DFT results

Q: What does DFT (r2SCAN) give for Ni substituting for Si at the (112)[1-10] symmetric tilt grain boundary in C11b MoSi2 (substituting for Si on the boundary plane, one solute atom per 0.82 nm²) (remark: not checked against measurements; the solute relaxes over 1 Å off that site)?
A: The impurity segregation energy with respect to a substitutional lattice site in bulk MoSi2 (negative if bound) is -1.16 eV.

Task: estimate the harmonic transition-state theory on r²SCAN+rVV10//rev-vdW-DF2 result for the reaction Mo(N(CH3)2)3N* → Mo(N(CH3)2)3* + N* on Mo/N-terminated β-Mo2N(001) (remark: the same calculation in rev-vdW-DF2 missed its lab check on barriers; no saddle, as the path falls straight to the products).
Answer: log₁₀ of the forward rate constant kf (s⁻¹) at 200 °C 2.8, log₁₀ of the forward rate constant kf (s⁻¹) at 300 °C 4.5, log₁₀ of the forward rate constant kf (s⁻¹) at 400 °C 5.7 and log10 of the reverse rate coefficient in s⁻¹ per surface site at 300 °C, for unit coverages of the reacting species 4.7

Task: estimate the r²SCAN+rVV10 result for the reaction SiMe2Cl2 → SiC2H6* + Cl* + Cl* (in which further bonds part too; SiMe2Cl2 = dichlorodimethylsilane) on bare Ru(0001) (1.01 nm² cell) (remark: not checked against measurements; other bonds change too).
Answer: reaction energy from the separated reactants to the adsorbed products, with the surface annealed -3.39 eV

Task: estimate the DFT (r2SCAN) result for an O atom (bonded to 1 Ga and 2 Zn; 2.76 Å from the defect) at interstitial H (charge +1; as a hydroxyl; nearest metals Ga at 2.5 Å, Zn at 2.7 Å, In at 2.9 Å, Ga at 3.0 Å and In at 3.0 Å) in amorphous InGaZnO4 of low density (5.24 g/cm³) (remark: such values missed their lab check; a learned potential made the glass).
Answer: nuclear quadrupole coupling constant C_Q of ¹⁷O 4.77 MHz and EFG tensor asymmetry 0.58

Task: estimate the HSE06-D3(BJ)//r²SCAN+rVV10 result for the reaction Ru(tmm)(CO)3 → Ru(tmm)(CO)2* + CO (Ru(tmm)(CO)3 = tricarbonyl(trimethylenemethane)ruthenium) at a full inhibitor layer of aniline (bound by aniline → C6H6N* + H*; 1.4 per nm²) on dried amorphous SiO2, with strained, exposed Si and 1.4 free OH per nm² (1.45 nm² cell) (remark: not checked against measurements; an unconfirmed saddle; one patch of a glass that a learned potential made; the slab has a lower form).
Answer: saddle-point energy relative to the isolated reactants 1.17 eV, activation energy Ea referenced to the adsorbed state 1.91 eV and shift of the transition-state energy by the inhibitor, inhibited less uninhibited surface, each at its best site 0.01 eV

Task: estimate the DFT (r2SCAN) result for an As3≡Ga• dangling bond near the Al2O3/In0.5Ga0.5As(110) interface (1.1 Å into the In0.5Ga0.5As from interface 1, the upper (110) face of In0.5Ga0.5As against Al2O3, Fermi level at the VBM of In0.5Ga0.5As, against H2 molecules) (remark: one site in one model; a charge may be bound only by the small cell; not checked against measurements).
Answer: ΔEf (q = -1) from the H-terminated site 1.29 eV

Task: estimate the r²SCAN+rVV10 result for tetrakis(dimethylamido)molybdenum adsorbed on amorphous HfO2 with 6.7×10¹⁴ OH/cm² (1.19 nm² of surface per supercell) (remark: a structure isn't fully relaxed; one patch of a glass that a learned potential made).
Answer: shift in the slab cell's dipole moment caused by adsorption (positive end towards vacuum counted as positive) 0.22 e Å and ZPE correction to E_ads 0.18 eV

Q: What does HSE06 (partly with r²SCAN force constants) + T-matrix and Boltzmann transport give for F on C's site in 3C-SiC [F-43m] (charge +3, no free-carrier scattering, 1e20 defects/cm³) (remark: the same calculation in r2SCAN missed its lab check on dopants that give free carriers; the defect's scattering is probably a little low; rough, as a distortion around the defect is nearly unstable)?
A: The lattice thermal conductivity at 300 K with a boundary scattering length of 20 nm is 31.5 W/mK, the lattice thermal conductivity at 300 K with a boundary scattering length of 100 nm is 71.5 W/mK and the lattice thermal conductivity at 300 K with a boundary scattering length of 1000 nm is 120 W/mK.